DFT results

## Zn3SeS2 in Imm2, No. 44
HSE results
theoretical energy band gap: 2.83 eV

## RbAcS2 in R-3m, No. 166
r2SCAN+rVV10 results
theoretical energy band gap: 3.15 eV

## ThMo2Si2C in P4/mmm, No. 123
r²SCAN results
theoretical energy band gap: 0.00 eV

## CsBrF6 in R-3, No. 148
HSE results
theoretical energy band gap: 5.26 eV

## Na2BiCuCl6 in R3, No. 146
HSE results
theoretical energy band gap: 3.76 eV

## Cr2B3 in Cmcm, No. 63, spin polarization neglected
r²SCAN results
theoretical energy band gap: 0.00 eV

## LiZnSb in F-43m
HSE results
theoretical energy band gap: 1.38 eV

## YAcF6 in Pm-3
r²SCAN results
theoretical energy band gap: 5.85 eV

## Cs2Hg3S4 in Ibam, No. 72
r2SCAN+rVV10 results
theoretical energy band gap: 2.27 eV
measured: band gap 2.81 eV (direct)

## CaGa2Br4 in Cmmm
r2SCAN+D3 results
theoretical energy band gap: 2.07 eV

## Pb2DyTaO6 in C2/c, No. 15
HSE results
remark: 4f levels left out
theoretical energy band gap: 3.71 eV

## KAsO2 in Pbcm
r²SCAN results
theoretical energy band gap: 4.25 eV

## Ac2NbO4N in Pnma, No. 62
HSE results
theoretical energy band gap: 3.66 eV

## Ag2Ga2TeSe3 in C2, No. 5
HSE06+D3 results
theoretical energy band gap: 1.46 eV

## VBr3 in R-3
r2SCAN+rVV10 results
theoretical energy band gap: 0.75 eV

## RhIrBe2 in Fm-3m, No. 225
r²SCAN results
theoretical energy band gap: 0.00 eV